Formula	Space group	Case	Theory	Result
MgCdSn2Se4	Cmmm	+1.6% uniaxial strain along [001]	PBE	maximum distance from Mg to its first-shell neighbors 2.904 Å; average strain perpendicular to the loading direction -0.503 %
monoclinic MgGeO2	C2/m, #12	at 20 GPa	rev-vdW-DF2	maximum distance from Mg to its first-shell neighbors 2.091 Å; relative volume change -16.48 %
monoclinic Zn2MgO3	C2/m, #12	+1.6% uniaxial strain along [100]	PBEsol	maximum distance from Mg to its first-shell neighbors 2.118 Å; average strain perpendicular to the loading direction -0.449 %
orthorhombic ZnMg5O6	Cmmm, #65	at 8 GPa	PBEsol	maximum distance from Mg to its first-shell neighbors 2.089 Å; relative volume change -4.312 %
orthorhombic Cd2MgSTe2	Imm2, #44	+1% biaxial strain in the (100) plane	PBE	maximum distance from Mg to its first-shell neighbors 2.812 Å; lattice strain Δd/d0 of the (100) planes -0.841 %
orthorhombic GaMg14Ba	Amm2, #38	+0.5% biaxial strain in the (010) plane	LDA	maximum distance from Mg to its first-shell neighbors 3.454 Å; lattice strain Δd/d0 of the (010) planes -0.403 %
monoclinic Cd5MgS3Te3	Pm, #6	+1.2% biaxial strain in the (001) plane	PBE	maximum distance from Mg to its first-shell neighbors 2.887 Å; lattice strain Δd/d0 of the (001) planes -0.924 %
orthorhombic ordered Mg0.5Hg0.5F2	Cmmm, #65	-0.8% biaxial strain in the (100) plane	PBE	maximum distance from Mg to its first-shell neighbors 2.068 Å; lattice strain Δd/d0 of the (100) planes 0.503 %
thortveitite-type Mg2As2O7	C2/m, #12	+1% biaxial strain in the (001) plane	PBE	maximum distance from Mg to its first-shell neighbors 2.248 Å; lattice strain Δd/d0 of the (001) planes -0.865 %
monoclinic ordered Mg0.5Zn0.5SiO3	Cm, #8	+1.5% biaxial strain in the (100) plane	PBEsol	maximum distance from Mg to its first-shell neighbors 2.228 Å; lattice strain Δd/d0 of the (100) planes -2.045 %
orthorhombic SnMg6S4Te3	Immm, #71	+1% biaxial strain in the (001) plane	PBEsol	maximum distance from Mg to its first-shell neighbors 2.968 Å; lattice strain Δd/d0 of the (001) planes -0.572 %
orthorhombic ZnMgGeO4	I2_12_12_1, #24	+2.4% uniaxial strain along [010]	PBE	maximum distance from Mg to its first-shell neighbors 1.990 Å; average strain perpendicular to the loading direction -0.931 %
orthorhombic Mn4Mg3O7	Immm, #71	-1.2% biaxial strain in the (100) plane	PBEsol	maximum distance from Mg to its first-shell neighbors 2.171 Å; lattice strain Δd/d0 of the (100) planes 0.855 %
Mg3CdZn4O8	Pm	+1% uniaxial strain along [001]	PBEsol	maximum distance from Mg to its first-shell neighbors 2.006 Å; average strain perpendicular to the loading direction -0.327 %
wadsleyite (Mg2SiO4)	-	-1% uniaxial strain along [001]	PBEsol	maximum distance from Mg to its first-shell neighbors 2.126 Å; average strain perpendicular to the loading direction 0.235 %
orthorhombic ordered Mg0.75Zn0.25O	Imm2, #44	+2% uniaxial strain along [100]	PBE	maximum distance from Mg to its first-shell neighbors 2.146 Å; average strain perpendicular to the loading direction -0.782 %